First-principles data

Calculations on Sn2SeS in Pmc2_1 with r²SCAN+rVV10 yield a field gradient Vzz (Se) of -6.80 ×10²¹ V/m², a field gradient's asymmetry (Se) of 0.34, a field gradient Vzz (S) of -4.69 ×10²¹ V/m², a field gradient's asymmetry (S) of 0.16, a quadrupole coupling size (S) of 7.87 MHz and a highest NQR line (S) of 3.95 MHz.
With r²SCAN+rVV10, we obtain for (CS2)(S12) in R-3m a field gradient Vzz (C) of -3.53 ×10²¹ V/m² and a field gradient's asymmetry (C) of 0.00.
With r²SCAN+rVV10, we obtain for C14H4N4O2S2 in P2_1/c a field gradient Vzz (O) of -19.1 ×10²¹ V/m², a field gradient's asymmetry (O) of 0.31, a quadrupole coupling size (O) of 11.8 MHz, a highest NQR line (O) of 3.49 MHz, a field gradient Vzz (S) of 19.1 ×10²¹ V/m² and a field gradient's asymmetry (S) of 0.17.
With DFT-r2SCAN, we obtain for Pa2H2SeS in P-3m1 a field gradient Vzz (H) of -0.52 ×10²¹ V/m², a field gradient's asymmetry (H) of 0.00, a quadrupole coupling size (H) of 0.036 MHz, a highest NQR line (H) of 0.027 MHz, a field gradient Vzz (Se) of 3.14 ×10²¹ V/m² and a field gradient's asymmetry (Se) of 0.00.
With r²SCAN+rVV10, we obtain for C8H6O2N2S4 in P-1 a field gradient Vzz (O) of -14.3 ×10²¹ V/m², a field gradient's asymmetry (O) of 0.09, a quadrupole coupling size (O) of 8.83 MHz, a highest NQR line (O) of 2.64 MHz, a field gradient Vzz (N) of -6.02 ×10²¹ V/m² and a field gradient's asymmetry (N) of 0.12.
With DFT-r2SCAN, we obtain for FeSbTe in P2_1/c a field gradient Vzz (Fe) of 3.98 ×10²¹ V/m², a field gradient's asymmetry (Fe) of 0.56, a field gradient Vzz (Sb) of -32.6 ×10²¹ V/m², a field gradient's asymmetry (Sb) of 0.70, a quadrupole coupling size (Sb) of 428 MHz and a highest NQR line (Sb) of 119 MHz.
Calculations on magnesium rhodium phosphide (MgRh6P4) in P-6m2 with DFT-r2SCAN yield a field gradient Vzz (Mg) of -0.01 ×10²¹ V/m².
With r²SCAN+rVV10, we obtain for KNaIn2Br4 in P2/m a field gradient Vzz (K) of -0.47 ×10²¹ V/m², a field gradient's asymmetry (K) of 0.45, a quadrupole coupling size (K) of 0.687 MHz, a highest NQR line (K) of 0.355 MHz, a field gradient Vzz (Na) of 0.107 ×10²¹ V/m² and a field gradient's asymmetry (Na) of 0.11.
With r²SCAN+rVV10, we obtain for C12H16Br2MnN8 in C2/c a field gradient Vzz (Mn) of 6.26 ×10²¹ V/m², a field gradient's asymmetry (Mn) of 0.10, a quadrupole coupling size (Mn) of 50.0 MHz, a highest NQR line (Mn) of 15.0 MHz, a field gradient Vzz (Br) of 8.12 ×10²¹ V/m² and a field gradient's asymmetry (Br) of 0.30.
With r²SCAN+rVV10, we obtain for GeAs4Se8 in F-43m a field gradient Vzz (Ge) of 0.00 ×10²¹ V/m², a field gradient Vzz (As) of -4.38 ×10²¹ V/m², a field gradient's asymmetry (As) of 0.00, a quadrupole coupling size (As) of 32.9 MHz and a highest NQR line (As) of 16.5 MHz.
Calculations on rubidium copper cobalt selenide (RbCuCoSe3) in P2_1/m with DFT-r2SCAN yield a field gradient Vzz (Rb) of -4.53 ×10²¹ V/m², a field gradient's asymmetry (Rb) of 0.97, a quadrupole coupling size (Rb) of 14.6 MHz, a highest NQR line (Rb) of 8.38 MHz, a field gradient Vzz (Cu) of 3.53 ×10²¹ V/m² and a field gradient's asymmetry (Cu) of 0.78.
With DFT-r2SCAN, we obtain for the Ti-Rh-Cu compound Ti5Rh6Cu in Immm a field gradient Vzz (Cu) of -0.71 ×10²¹ V/m², a field gradient's asymmetry (Cu) of 0.51, a quadrupole coupling size (Cu) of 3.76 MHz and a highest NQR line (Cu) of 1.96 MHz.